Calculated properties

When an I interstitial defect (I(i)) in cubic Al2 Pt1 (space group Fm-3m) (most stable site, I takes a site of Pt and pushes that atom out, I next to 8 Al and 1 Pt, host Pt displaced off the lattice sites, I taken from I2 gas) is calculated with r²SCAN (remark: not checked against measurements; the lowest interstitial has a host atom off its site, which may take a high barrier to reach; in the undisturbed crystal it would dissolve less, bind to vacancies much more strongly and perhaps move faster), the dissolution energy neglecting zero-point vibrations is 2.28 eV and the solution energy E_sol including zero-point energy is 2.30 eV.

When Os on Ti's site in TiB2 (space group P6/mmm) (rich limits set by the pure elements or spontaneous vacancies, ignoring other compounds) is calculated with PBEsol on r2SCAN geometries (remark: not checked against measurements; may not be converged with the cell's size), the heat of solution of bulk osmium at the Ti-rich limit is 4.44 eV and the heat of solution of bulk osmium at the B-rich limit is 1.05 eV.

We ran r²SCAN on an extra Pt atom in organosilicate glass (SiCOH) with CH2 as a quarter of its bridges (charge 0, mean over cells' lowest sites) (remark: not checked against measurements; the glass is a bond-switching model) and found that its solution energy referenced to bulk Pt is 2.25 eV and its solution energy referenced to the isolated Pt atom is -3.41 eV.

When a substitutional Cd impurity at the W site (Cd(W)) in hexagonal C1 W1 (space group P-6m2) (rich limits set by the pure elements or spontaneous vacancies, ignoring other compounds) is calculated with RPBE on r2SCAN geometries (remark: not checked against measurements), the heat of solution of bulk cadmium at the W-rich limit is 6.08 eV and the heat of solution of bulk cadmium at the C-rich limit is 5.68 eV.